DFT results

| Compound | Space group | System | experimental value | Theory | Result |
|---|---|---|---|---|---|
| Li4Pd2GeTe | P-4m2 | (112) surface | - | r²SCAN+rVV10 | work function 3.93 eV |
| Cs<sub>3</sub>YBiSb | Pccm, #49 | - | - | r²SCAN | bulk modulus 12 GPa |
| Sc5Zr2TiN8 | I4/mmm | spin-orbit: if heavy | - | linear response in r²SCAN | electron-phonon coupling λ 0.37 |
| (11-24) LiHg<sub>2</sub> surface | P6<sub>2</sub>22, #180 | - | - | r²SCAN | surface energy 0.46 J/m2 |
| Cu3Au3Ta2Te8 | R3m | - | - | HSE | calculated least direct gap 1.95 eV; density 7.63 g/cm³; energy above competing phases 4 meV/atom |
| Na<sub>5</sub>C<sub>8</sub>S<sub>2</sub> | Amm2, #38 | ISPIN = 1 | - | r²SCAN | volume 15.9 Å³/atom |
| GeSiAs2 | R3m | temperature: 300 | - | r²SCAN+D4 | lattice thermal conductivity in its best direction at 300 K by the Boltzmann equation in r2SCAN 57.21 W/(m K); mean lattice thermal conductivity with one isotope of each element at 300 K by the Boltzmann equation in r2SCAN 40.89 W/(m K); share of the heat-carrying phonons' scattering that is by four-phonon collisions at 300 K by the Boltzmann equation in r2SCAN 7.3 %; free path beyond which half of the heat is carried at 300 K by the Boltzmann equation in r2SCAN 209.6 nm; lattice thermal conductivity along a at 300 K by the Boltzmann equation in r2SCAN 57.21 W/(m K); lattice thermal conductivity along b at 300 K by the Boltzmann equation in r2SCAN 57.21 W/(m K) |
| AgBSe<sub>2</sub> | I-42d, #122 | - | - | r²SCAN+rVV10 | density 6.10 g/cm³; cohesive energy 3.85 eV/atom |
| barium pyrocarbonate (BaC<sub>2</sub>O<sub>5</sub>) | Cm, #8 | - | - | HSE | volume 14.5 Å³/atom |
| antimony trisulfide (Sb<sub>2</sub>S<sub>3</sub>) | R-3m, #166 | - | Sb2S3 (orthorhombic, Pnma): band gap 1.7 eV (300 K) | HSE | calculated band gap 0.69 eV |
| Cu<sub>3</sub>In<sub>2</sub>GaSe<sub>6</sub> | C2, #5 | - | - | Boltzmann equation in r²SCAN | ratio of the best direction's lattice thermal conductivity to the worst's at 300 K by the Boltzmann equation in r2SCAN 1.07; lattice thermal conductivity in its worst direction at 300 K by the Boltzmann equation in r2SCAN 5.38 W/(m K); mean width of the phonons, as a share of their frequency, in r2SCAN at 300 K 2.8 %; mean lattice thermal conductivity at 300 K by the Boltzmann equation in r2SCAN 5.59 W/(m K) |
| TmSbTe | P4/nmm, #129 | - | - | r²SCAN+rVV10 | density 8.59 g/cm³; energy above competing phases -30 meV/atom; states at Fermi level 0.21 per eV per atom |
| Li<sub>2</sub>BaSiSe<sub>4</sub> | I-42m, #121 | - | density 4.16 g/cm³ (tetragonal, calculated from X-ray cell) | r²SCAN+rVV10 | density 4.14 g/cm³; energy above competing phases -17 meV/atom; cohesive energy 4.06 eV/atom |
| HgIn<sub>4</sub>P<sub>5</sub> | I-4, #82 | - | - | r²SCAN+rVV10 | bulk modulus 68 GPa |
| dolomite-type barium titanium borate | - | - | - | an optimally tuned hybrid (PBE-based) | tuned share of exact exchange at short range 29.7 %; spread of the Wannier function that it's tuned on 1.04 Å² |
| molybdenum trisulfide (MoS<sub>3</sub>) | Ama2, #40 | - | - | r²SCAN+rVV10 | net moment 0.00 μB/atom |
| Sc<sub>2</sub>TeSe<sub>2</sub> | Immm, #71 | - | - | r²SCAN+rVV10 | lattice thermal conductivity in its best direction at 300 K by the Boltzmann equation in r2SCAN 7.60 W/(m K) |
| Ta<sub>11</sub>CoSi<sub>4</sub> | P-1, #2 | - | - | r²SCAN | volume 16.4 Å³/atom |
| InGaSe<sub>3</sub> | R3m, #160 | - | - | evGW0 from r²SCAN | least direct gap by evGW0 1.64 eV |
| BaMgCd<sub>4</sub>P<sub>4</sub> | P-3m1, #164 | - | - | r²SCAN | energy of formation -0.52 eV/atom |
| Y<sub>2</sub>ScN<sub>3</sub> | P-3m1, #164 | - | - | r²SCAN | net moment 0.00 μB/atom |
| (100) HfPdGe surface | F-43m, #216 | - | - | r²SCAN | surface energy 1.86 J/m2 |
| CuAlGeSe<sub>4</sub> | I-4, #82 | - | - | r²SCAN | energy of formation -0.57 eV/atom |
| pyrite-type tin dioxide | Pa-3, #205 | - | SnO2 (rutile, P42/mnm): band gap 3.7 eV (0 K) | r²SCAN | calculated least direct gap 1.68 eV |
| Y<sub>3</sub>InN<sub>3</sub> | P4/mmm, #123 | - | - | r²SCAN | bulk modulus 105 GPa |
| Cd<sub>3</sub>SiAs<sub>6</sub> | Pnn2, #34 | - | - | r²SCAN+rVV10 | net moment 0.00 μB/atom |
| ScZr2B6 | P6/mmm | - | - | r²SCAN | volume 10.2 Å³/atom |
| palladium disulfide (PdS<sub>2</sub>) | P2<sub>1</sub>/c, #14 | temperature: 600, bands: hse06, carriers: electrons, doping: 19 | - | perturbation theory (r²SCAN) | electronic permittivity, as AMSET was given it 12.3 |
| HgAsF<sub>6</sub> | R-3, #148 | - | - | r²SCAN+rVV10 | shear modulus 7 GPa; Young's modulus 20 GPa |
| MgMnNi4Ge2 | Fd-3m | - | - | a learned potential, quasi-harmonic to first order, on a structure that the potential relaxed and DFT didn't | thermal expansion along c at 300 K by a learned potential 17.7 10⁻⁶/K |
| LaZnSi | P-6m2, #187 | - | - | GGA-PBEsol | net moment 0.00 μB/atom |
| LiPdBe<sub>4</sub> | F-43m, #216 | - | - | r²SCAN | net moment 0.00 μB/atom |